First-principles data

Within ωB97M-V//ωB97X-D3(BJ), the gas-phase dissociative ionization e⁻ + CoCp(CO)(NCMe) → CoCp(CO)⁺ + MeCN + 2 e⁻ (NCMe: acetonitrile) (remark: not checked against measurements; a ground state's spin is unsure) is found to have a reaction threshold energy from thermochemistry at 0 K of 7.56 eV.
the Ge(GeH₃)(OH)₂-GeH₃ + F⁻ reaction in water (Ge-Ge cleavage, Ge cluster model) (no extra explicit H2O, [etchant] = 1 M, associative mechanism) was studied in r2SCAN-D4/SMD//B3LYP-D4 (remark: this method missed its lab check; with so few waters the barrier may be far off; ωB97M-V's barriers for Ge and SiGe are far above those from measured etch rates), where its Gibbs free energy barrier at 25 °C (largest rise from the reactants or any preceding minimum) equals 57.1 kJ mol⁻¹ and its lg(k/s⁻¹) per bond from Eyring theory at 25 °C and c(etchant) = 1 mol/L equals 2.8.
an extra Ru atom in amorphous La2O3 (charge +2, mean over cells) was studied in HSE06 on r2SCAN geometries (remark: not checked against measurements; a learned potential made the glass; a lower path may be missing; may be too low, as a lower state was found; a saddle is unconfirmed; the glass settles at the lowest site, which raises the barrier), where its diffusion barrier for 10 Å of travel starting at the global-minimum site equals 4.31 eV.
A C vacancy adjacent to vanadium substituting for Si in 4H-silicon carbide (space group P6₃mc, no. 186) (4H polytype, charge 0, spin 1/2, on the hexagonal site of C and the hexagonal site of Si, about Cs symmetry, nucleus: Si with 4 C at 1.87 to 1.90 Å, 3.13 Å from the atom with the most spin, mean of 4 alike) was studied in r2SCAN on HSE06 geometries (remark: the isotropic part lacks core polarization), where its isotropic hyperfine constant a(²⁹Si) equals -21.3 MHz and its anisotropic HF interaction constant b for ²⁹Si (defined by A∥ = a + 2b) equals -0.90 MHz.
Within TASK on r2SCAN geometries, InGaZnO₄ (space group R3m) doped with 1.4×10²¹ cm⁻³ P on 11.1% of the Ga sites (Ga and Zn ordered into separate layers, periodic C1h impurity centers in the neutral charge state, lattice vectors from r2SCAN before doping, SOC off) (remark: not checked against measurements; another form is close in energy, and other methods may prefer it) is found to have a number of delocalised electrons contributed per dopant of 2.
Within DFT (r2SCAN), GaN (P63mc) with Hg on 2.78% of the Ga sites (1.2×10²¹ cm⁻³) (periodic array of neutral dopants, at the undoped r2SCAN lattice, no spin-orbit coupling) (remark: not checked against measurements; its carriers are neither clearly free nor bound; the valence band edge is ill-defined) is found to have a doping-induced valence-band-edge shift ΔEv for the lowest split component (minority spin) of -0.147 eV, a spectral weight of the lowest-energy component of the split valence band maximum in the minority-spin channel of 62 %, a doping-induced shift of the second-lowest level of the split valence band edge (minority spin) of 0.451 eV and a VBM spectral weight in the second lowest of its split levels (minority spin) of 33 %.
Within r2SCAN on HSE06 geometries, the Li_Ga-Be_Ga associate in monoclinic gallia (charge 0, spin 1/2, on the Ga site with 4 O at a mean 1.84 Å and the Ga site with 4 O at a mean 1.84 Å, about C1 symmetry, nucleus: Be with 3 O at 1.61 to 1.65 Å, part of the defect, 3.09 Å from the atom with the most spin) is found to have an isotropic ⁹Be HFCC a_iso of 2.21 MHz, an axial hyperfine constant (A∥ − a_iso)/2 of the ⁹Be nucleus of -0.72 MHz, a beryllium-9 nuclear quadrupole coupling constant (NQCC) of 1.62 MHz and a Voronoi spin population of the atom of -0.003 electrons.
Within r2SCAN+rVV10//rev-vdW-DF2, ZrCl₃* on Al-terminated D0₂₃ (tI16) ZrAl₃(110) (remark: the same calculation in rev-vdW-DF2 missed its lab check) is found to have a surface binding energy of the adsorbate, Eb (negative if bound) of -2.94 eV and a formation energy (reference species: Zr(s), HCl(g), H₂(g)) of -5.97 eV.
Within r2SCAN+rVV10, a Hf atom (in C4H12HfN2; bonded to 2 N, and to 4 O of the surface) of the adsorbed product of the step O-H* + O-Hf(NMe2)3* → (O)2Hf(NMe2)2* + HNMe2 (earlier: Hf(NMe2)4 binds at O-H and loses NMe2 as HNMe2) on amorphous HfO₂ with 6.7 OH groups/nm² (coverage = 0.84/nm2) (remark: one small patch, and a learned potential made the glass; the product may have lower forms) is found to have a shortest Hf–N bond of 2.04 Å, a max. Hf-N bond distance of 2.28 Å, a d_min(Hf_ads–O_surf) of 1.95 Å, a d_max(Hf–O) to the surface of 2.33 Å and a vertical distance above the highest heavy atom of the adsorbate-free surface of -0.7 Å.
Within B3LYP-D4/C-PCM, the third TS in the Si-Ge bond-breaking reaction between OH⁻(aq) and the SiGe model cluster Si(GeH₃)(OH)₂-GeH₃ (1 further explicit water, etchant at 1 mol/L, associative path; at this point: H transfer) is found to have a distance between the central Si and the leaving Ge of 4.152 Å and a magnitude of the imaginary vibrational frequency of 1381 cm^-1.
Within hybrid DFT (HSE06), the V_N-Si_Al associate in wurtzite aluminum nitride (space group P6₃mc, no. 186) (total magnetic moment 0 μB for q = +2 and 1 μB for q = +1) (remark: the pair isn't bound at some charges; such barriers missed their lab check, and real ones can be far lower) is found to have a Marcus barrier for conduction-band electron capture by the +2 charge state of 0.64 eV, a classical hole capture barrier at charge +1 from the configuration coordinate diagram of 1.87 eV and a non-radiative hole-capture barrier by Marcus theory, starting from charge state +1 of 1.36 eV.
the gas-phase insertion SiH(N(CH3)2)3 + SiCl2 → CH3N(CH3)Si(N(CH3)2)(SiHCl2)N(CH3)CH3 was studied in transition-state theory with Eckart tunneling on ωB97M-V//ωB97X-D3(BJ) (remark: this method missed its lab check on rates; may be far slower at low pressure), where its log10(k∞/cm³ molecule⁻¹ s⁻¹) at 100 °C equals -20.8, its log10(k∞/cm³ molecule⁻¹ s⁻¹) at 200 °C equals -19.6, its log10(k∞/cm³ molecule⁻¹ s⁻¹) at 300 °C equals -18.8 and its log10(k∞/cm³ molecule⁻¹ s⁻¹) at 400 °C equals -18.3.